{"compound": "Ga7Al", "space_group": "Fm-3m", "method": "r²SCAN-L", "formation energy [eV per atom]": 0.14}